First-principles data

## RuGe2 (space group C2/m), under 5 GPa pressure
r2SCAN results
remark: doubtful: the average over energy may be far from the value at the Fermi level itself, and can even change the other way
electronic DOS in a window of about ±0.2 eV centered on the Fermi energy: 0.170 states/eV per atom

## La2Ga3Ge (space group Pmm2)
r²SCAN+SOC results
volume: 23.5 Å3/atom